DFT results

Compound, Space group, Theory, Enthalpy of mixing ΔH_mix from the R-3m end members AuAlS₂ and AuAlSe₂ [meV atom⁻¹]
Al₃Au₃SeS₅, "Cm, #8", r²SCAN+SOC, 8.008